Simulation summary

OH-terminated amorphous SiO2 (4.1 OH nm⁻²), H2 adsorbed on a full inhibitor layer of butylphosphonic acid (bound by BuPO3H2 + OH* → PC4H10O3* + H2O; 3.4 per nm²), 1.45 nm² cell; ωB97M-V//r2SCAN+rVV10 (remark: r2SCAN+rVV10 missed its lab check on layers' densities and losses; one patch of a glass that a learned potential made; the slab has a lower form); ΔE_ads for the molecularly adsorbed state (negative = stable) -0.15 eV
bare W(110), HfCl4 adsorbed on a full inhibitor layer of thiophene (bound by thiophene → C4H4S*; 2.7 per nm²), 1.48 nm² cell; r2SCAN+rVV10 (remark: not checked against measurements); ΔE_ads for the molecularly adsorbed state (negative = stable) -0.80 eV
OH-terminated amorphous Al2O3 (7.2 OH nm⁻²), MoO2Cl2 adsorbed on a full inhibitor layer of CF3C2H4SH (bound by CF3C2H4SH + OH* → C3H4SF3* + H2O; 2.7 per nm²), less one molecule per cell,, 1.11 nm² cell; rev-vdW-DF2//r2SCAN+rVV10 (remark: not checked against measurements; one patch of a glass that a learned potential made; the slab has a lower form); ΔE_ads for the molecularly adsorbed state (negative = stable) -1.16 eV
β-Si3N4(0001) with 6.0 OH and 6.0 NH per nm², tetrakis(dimethylamido)hafnium adsorbed on a full inhibitor layer of bis(dimethylamino)dimethylsilane (bound by SiMe2(NMe2)2 + H* → SiC4H12N* + C2H7N; 2.0 per nm²), less one molecule per cell,, 1.50 nm² cell; HSE06-D3(BJ)//r2SCAN+rVV10 (remark: not checked against measurements; the slab has a lower form); ΔE_ads for the molecularly adsorbed state (negative = stable) -1.21 eV
clean Ru(0001) surface, (benzene)(1,3-cyclohexadiene)ruthenium adsorbed on a full inhibitor layer of acetylacetone (enol) (bound by Hacac → C5H7O2* + ½ H2; 2.5 per nm²), less one molecule per cell,, 1.57 nm² cell; r2SCAN+rVV10 (remark: not checked against measurements); ΔE_ads for the molecularly adsorbed state (negative = stable) -0.99 eV